DFT results

Cu$_{9}$MgSb$_{2}$ [R-3m] / r2SCAN / absorptive part of the interband relative permittivity at 3 eV: 10 / absorptive part of the interband relative permittivity at 5 eV: 6.2
GdMgZn$_{2}$ [Fm-3m] / r2SCAN / absorptive part of the interband relative permittivity at 0.5 eV: 38 / absorptive part of the interband relative permittivity at 0.75 eV: 15 / absorptive part of the interband relative permittivity at 1 eV: 21 / absorptive part of the interband relative permittivity at 1.25 eV: 29 / absorptive part of the interband relative permittivity at 1.5 eV: 25 / absorptive part of the interband relative permittivity at 2 eV: 22
ScZrC [P21/c] / r2SCAN / absorptive part of the interband relative permittivity at 3 eV: 6.9 / absorptive part of the interband relative permittivity at 5 eV: 7.6
IrLaP$_{2}$Ru [I-4m2] / r2SCAN / absorptive part of the interband relative permittivity at 0.5 eV: 38 / absorptive part of the interband relative permittivity at 0.75 eV: 20 / absorptive part of the interband relative permittivity at 1 eV: 16 / absorptive part of the interband relative permittivity at 1.25 eV: 12 / absorptive part of the interband relative permittivity at 1.5 eV: 13 / absorptive part of the interband relative permittivity at 2 eV: 16
Au$_{3}$GaGe$_{4}$Sr$_{2}$ [P-4m2] / r2SCAN / absorptive part of the interband relative permittivity at 0.5 eV: 96 / absorptive part of the interband relative permittivity at 0.75 eV: 38 / absorptive part of the interband relative permittivity at 1 eV: 25 / absorptive part of the interband relative permittivity at 1.25 eV: 17 / absorptive part of the interband relative permittivity at 1.5 eV: 18 / absorptive part of the interband relative permittivity at 2 eV: 15
PdSbZr$_{2}$ [P2$_{1}$/m] / r2SCAN / absorptive part of the interband relative permittivity at 0.5 eV: 71 / absorptive part of the interband relative permittivity at 0.75 eV: 47 / absorptive part of the interband relative permittivity at 1 eV: 25 / absorptive part of the interband relative permittivity at 1.25 eV: 18 / absorptive part of the interband relative permittivity at 1.5 eV: 16 / absorptive part of the interband relative permittivity at 2 eV: 14
CaIn2As [Amm2] / r²SCAN+rVV10 / absorptive part of the interband relative permittivity at 3 eV: 15 / absorptive part of the interband relative permittivity at 5 eV: 5.5
Hf$_{2}$PRh$_{5}$ [Pbam] / r2SCAN / absorptive part of the interband relative permittivity at 3 eV: 18 / absorptive part of the interband relative permittivity at 5 eV: 16
B2 ZrRu [Pm-3m] / r2SCAN / absorptive part of the interband relative permittivity at 3 eV: 20 / absorptive part of the interband relative permittivity at 5 eV: 14
AgMg$_{2}$Zn$_{3}$ [R-3m] / r2SCAN / absorptive part of the interband relative permittivity at 0.5 eV: 36 / absorptive part of the interband relative permittivity at 0.75 eV: 55 / absorptive part of the interband relative permittivity at 1 eV: 56 / absorptive part of the interband relative permittivity at 1.25 eV: 54 / absorptive part of the interband relative permittivity at 1.5 eV: 43 / absorptive part of the interband relative permittivity at 2 eV: 28
GeBSe4 [I41/a] / r²SCAN+rVV10 / absorptive part of the interband relative permittivity at 0.5 eV: 3.7 / absorptive part of the interband relative permittivity at 0.75 eV: 0.89 / absorptive part of the interband relative permittivity at 1 eV: 0.45 / absorptive part of the interband relative permittivity at 1.25 eV: 0.48 / absorptive part of the interband relative permittivity at 1.5 eV: 0.77 / absorptive part of the interband relative permittivity at 2 eV: 1.3
Ag$_{2}$Au$_{6}$Zn$_{3}$ [C2/m] / r2SCAN / absorptive part of the interband relative permittivity at 0.5 eV: 69 / absorptive part of the interband relative permittivity at 0.75 eV: 49 / absorptive part of the interband relative permittivity at 1 eV: 39 / absorptive part of the interband relative permittivity at 1.25 eV: 24 / absorptive part of the interband relative permittivity at 1.5 eV: 13 / absorptive part of the interband relative permittivity at 2 eV: 5.4
Zr2Pd2AgAuIn2 [P-4m2] / r2SCAN / absorptive part of the interband relative permittivity at 0.5 eV: 26 / absorptive part of the interband relative permittivity at 0.75 eV: 25 / absorptive part of the interband relative permittivity at 1 eV: 27 / absorptive part of the interband relative permittivity at 1.25 eV: 25 / absorptive part of the interband relative permittivity at 1.5 eV: 22 / absorptive part of the interband relative permittivity at 2 eV: 11
Pt$_{5}$RhY$_{2}$ [Pbam] / r2SCAN / absorptive part of the interband relative permittivity at 0.5 eV: 30 / absorptive part of the interband relative permittivity at 0.75 eV: 27 / absorptive part of the interband relative permittivity at 1 eV: 20 / absorptive part of the interband relative permittivity at 1.25 eV: 22 / absorptive part of the interband relative permittivity at 1.5 eV: 26 / absorptive part of the interband relative permittivity at 2 eV: 15
ordered Sc$_{3}$PTe$_{1.5}$S$_{0.5}$ [C2/m] / r2SCAN / absorptive part of the interband relative permittivity at 3 eV: 6.9 / absorptive part of the interband relative permittivity at 5 eV: 8.7
AgCu$_{4}$Dy [F-43m] / r2SCAN / absorptive part of the interband relative permittivity at 3 eV: 9.3 / absorptive part of the interband relative permittivity at 5 eV: 5.8